Q: What does rVV10 give for Nb substituting for Zr in ZrTiS4 (P-3m1) (1 in 4)?
A: The substitutional energy is 1.64 eV.

Q: What does hybrid DFT (HSE06) give for the (100) facet of rutile SnO<sub>2</sub> (12.1 Å thick layer)?
A: The calculated min. direct gap is 2.874 eV.
Experiment gives bulk SnO2 (P42/mnm) a band gap of 3.6 eV (bulk).

Q: What does RPBE+U give for KMnS<sub>2</sub> (potassium manganese sulfide) (C2/c)?
A: The calculated VBM–CBM gap is 0.00 eV.

Task: estimate the DFT (PBE) result for PdPt<sub>3</sub>Ge<sub>4</sub> (palladium platinum germanide) (Pm) (remark: doubtful: it includes the strain energy of another functional's geometry).
Answer: ΔH<sub>mix</sub> relative to PtGe (Pnma) and PdGe (Pnma) -8.199 meV atom⁻¹